Computed values

HfNbNi2Si4 (P4mm) was studied in DFT-r2SCAN, where its reflectance at a wavelength of 450 nm equals 49 %, its reflectance at a wavelength of 550 nm equals 52 %, its reflectance at a wavelength of 633 nm equals 53 % and its reflectance at a wavelength of 650 nm equals 53 %. Ca3Mg2Ag7 (R-3m, no. 166) was studied in DFT-r2SCAN, where its reflectance at a wavelength of 450 nm equals 76 %, its reflectance at a wavelength of 550 nm equals 83 %, its reflectance at a wavelength of 633 nm equals 86 % and its reflectance at a wavelength of 650 nm equals 86 %. Ta2RhPd6 (C2/m) was studied in DFT-r2SCAN, where its reflectance at a wavelength of 450 nm equals 56 %, its reflectance at a wavelength of 550 nm equals 56 %, its reflectance at a wavelength of 633 nm equals 57 % and its reflectance at a wavelength of 650 nm equals 57 %. MnPt (P4/mmm, no. 123) was studied in DFT-r2SCAN, where its reflectance at a wavelength of 450 nm equals 65 %, its reflectance at a wavelength of 550 nm equals 66 %, its reflectance at a wavelength of 633 nm equals 67 % and its reflectance at a wavelength of 650 nm equals 67 %. Nb4AuSnB2 (P-6m2) was studied in DFT-r2SCAN, where its reflectance at a wavelength of 450 nm equals 49 %, its reflectance at a wavelength of 550 nm equals 47 %, its reflectance at a wavelength of 633 nm equals 47 % and its reflectance at a wavelength of 650 nm equals 47 %. AgAu2Sn6 (C2/m, no. 12) was studied in DFT-r2SCAN, where its reflectance at a wavelength of 450 nm equals 72 %, its reflectance at a wavelength of 550 nm equals 73 %, its reflectance at a wavelength of 633 nm equals 72 % and its reflectance at a wavelength of 650 nm equals 72 %. Within DFT-r2SCAN, MgZrSn (Pnma, no. 62) is found to have a reflectance at a wavelength of 450 nm of 51 %, a reflectance at a wavelength of 550 nm of 47 %, a reflectance at a wavelength of 633 nm of 48 % and a reflectance at a wavelength of 650 nm of 48 %. YRuB (P-6m2, no. 187) was studied in DFT-r2SCAN, where its reflectance at a wavelength of 450 nm equals 57 %, its reflectance at a wavelength of 550 nm equals 51 %, its reflectance at a wavelength of 633 nm equals 56 % and its reflectance at a wavelength of 650 nm equals 56 %. BaMgZnGa (R3m, no. 160) was studied in DFT-r2SCAN, where its reflectance at a wavelength of 450 nm equals 53 %, its reflectance at a wavelength of 550 nm equals 49 %, its reflectance at a wavelength of 633 nm equals 55 % and its reflectance at a wavelength of 650 nm equals 55 %. Within DFT-r2SCAN, CuGaSe2 (P3m1, no. 156) is found to have a reflectance at a wavelength of 450 nm of 31 %, a reflectance at a wavelength of 550 nm of 29 %, a reflectance at a wavelength of 633 nm of 28 % and a reflectance at a wavelength of 650 nm of 28 %. Within DFT-r2SCAN, CaZn2Al3 (P6/mmm, no. 191) is found to have a reflectance at a wavelength of 450 nm of 70 %, a reflectance at a wavelength of 550 nm of 65 %, a reflectance at a wavelength of 633 nm of 69 % and a reflectance at a wavelength of 650 nm of 68 %. Ba3Bi2InO9 (P-3m1) was studied in DFT-r2SCAN, where its reflectance at a wavelength of 450 nm equals 13 %, its reflectance at a wavelength of 550 nm equals 12 %, its reflectance at a wavelength of 633 nm equals 10 % and its reflectance at a wavelength of 650 nm equals 10 %. SrNiRhAs2 (I-4m2, no. 119) was studied in DFT-r2SCAN, where its reflectance at a wavelength of 450 nm equals 36 %, its reflectance at a wavelength of 550 nm equals 39 %, its reflectance at a wavelength of 633 nm equals 48 % and its reflectance at a wavelength of 650 nm equals 49 %. Within DFT-r2SCAN, Ti4Mo2C3P3 (C2/c, no. 15) is found to have a reflectance at a wavelength of 450 nm of 48 %, a reflectance at a wavelength of 550 nm of 50 %, a reflectance at a wavelength of 633 nm of 52 % and a reflectance at a wavelength of 650 nm of 53 %. SrRu4P3 (P4/mmm, no. 123) was studied in DFT-r2SCAN, where its reflectance at a wavelength of 450 nm equals 46 %, its reflectance at a wavelength of 550 nm equals 43 %, its reflectance at a wavelength of 633 nm equals 49 % and its reflectance at a wavelength of 650 nm equals 50 %. ZnInAl (P2_1/m, no. 11) was studied in DFT-r2SCAN, where its reflectance at a wavelength of 450 nm equals 82 %, its reflectance at a wavelength of 550 nm equals 81 %, its reflectance at a wavelength of 633 nm equals 80 % and its reflectance at a wavelength of 650 nm equals 79 %. SrCaAu4Sn2 (R-3m, no. 166) was studied in DFT-r2SCAN, where its reflectance at a wavelength of 450 nm equals 56 %, its reflectance at a wavelength of 550 nm equals 73 %, its reflectance at a wavelength of 633 nm equals 75 % and its reflectance at a wavelength of 650 nm equals 75 %. Pd2Pt3Ag (P4/mmm) was studied in DFT-r2SCAN, where its reflectance at a wavelength of 450 nm equals 66 %, its reflectance at a wavelength of 550 nm equals 71 %, its reflectance at a wavelength of 633 nm equals 74 % and its reflectance at a wavelength of 650 nm equals 74 %. Within DFT-r2SCAN, filled skutterudite PrOs4Sb12 is found to have a reflectance at a wavelength of 450 nm of 52 %, a reflectance at a wavelength of 550 nm of 47 %, a reflectance at a wavelength of 633 nm of 46 % and a reflectance at a wavelength of 650 nm of 47 %. Within DFT-r2SCAN, Pt5ZnAs (P4/mmm) is found to have a reflectance at a wavelength of 450 nm of 66 %, a reflectance at a wavelength of 550 nm of 67 %, a reflectance at a wavelength of 633 nm of 68 % and a reflectance at a wavelength of 650 nm of 67 %. NiAl5 (I4/mcm, no. 140) was studied in DFT-r2SCAN, where its reflectance at a wavelength of 450 nm equals 71 %, its reflectance at a wavelength of 550 nm equals 69 %, its reflectance at a wavelength of 633 nm equals 67 % and its reflectance at a wavelength of 650 nm equals 67 %. Within DFT-r2SCAN, Mg3NbRh4 (I4/mmm, no. 139) is found to have a reflectance at a wavelength of 450 nm of 54 %, a reflectance at a wavelength of 550 nm of 54 %, a reflectance at a wavelength of 633 nm of 55 % and a reflectance at a wavelength of 650 nm of 56 %. Within DFT-r2SCAN, La3HfN4 (Cmmm, no. 65) is found to have a reflectance at a wavelength of 450 nm of 23 %, a reflectance at a wavelength of 550 nm of 22 %, a reflectance at a wavelength of 633 nm of 18 % and a reflectance at a wavelength of 650 nm of 17 %. Within DFT-r2SCAN, La2PdPtGe4 (Amm2, no. 38) is found to have a reflectance at a wavelength of 450 nm of 45 %, a reflectance at a wavelength of 550 nm of 48 %, a reflectance at a wavelength of 633 nm of 50 % and a reflectance at a wavelength of 650 nm of 50 %. Within DFT-r2SCAN, LuNiSi2 (Cmcm, no. 63) is found to have a reflectance at a wavelength of 450 nm of 46 %, a reflectance at a wavelength of 550 nm of 50 %, a reflectance at a wavelength of 633 nm of 45 % and a reflectance at a wavelength of 650 nm of 45 %. Within DFT-r2SCAN, Rh3IrAl4 (Pmmm, no. 47) is found to have a reflectance at a wavelength of 450 nm of 41 %, a reflectance at a wavelength of 550 nm of 43 %, a reflectance at a wavelength of 633 nm of 46 % and a reflectance at a wavelength of 650 nm of 47 %. Within DFT-r2SCAN, YPd4Ge2 (P4_2/mnm, no. 136) is found to have a reflectance at a wavelength of 450 nm of 53 %, a reflectance at a wavelength of 550 nm of 55 %, a reflectance at a wavelength of 633 nm of 59 % and a reflectance at a wavelength of 650 nm of 61 %. Within r²SCAN+rVV10, SrCuAgSb2 (I-4m2) is found to have a reflectance at a wavelength of 450 nm of 51 %, a reflectance at a wavelength of 550 nm of 43 %, a reflectance at a wavelength of 633 nm of 46 % and a reflectance at a wavelength of 650 nm of 46 %. Within DFT-r2SCAN, La2Pt2Ga (Cmmm) is found to have a reflectance at a wavelength of 450 nm of 43 %, a reflectance at a wavelength of 550 nm of 44 %, a reflectance at a wavelength of 633 nm of 53 % and a reflectance at a wavelength of 650 nm of 54 %. NiRhAuSn (F-43m, no. 216) was studied in DFT-r2SCAN, where its reflectance at a wavelength of 450 nm equals 46 %, its reflectance at a wavelength of 550 nm equals 48 %, its reflectance at a wavelength of 633 nm equals 48 % and its reflectance at a wavelength of 650 nm equals 48 %. Ca4PdAu2 (R-3m, no. 166) was studied in DFT-r2SCAN, where its reflectance at a wavelength of 450 nm equals 48 %, its reflectance at a wavelength of 550 nm equals 57 %, its reflectance at a wavelength of 633 nm equals 56 % and its reflectance at a wavelength of 650 nm equals 59 %. ScPtGaSi (Amm2) was studied in DFT-r2SCAN, where its reflectance at a wavelength of 450 nm equals 52 %, its reflectance at a wavelength of 550 nm equals 53 %, its reflectance at a wavelength of 633 nm equals 55 % and its reflectance at a wavelength of 650 nm equals 55 %.